DFT results

Formula  Symmetry  Case  Theory  Result
Sr$_3$Tl$_6$As$_4$P$_2$  P$\bar{1}$  -  PBEsol  atomic volume 28.6 Å³ per atom
Sr$_3$Mg$_2$Zn$_7$  C2/m  (100) surface plane, film 9.3 angstroms in thickness  HSE06  work function 3.02 eV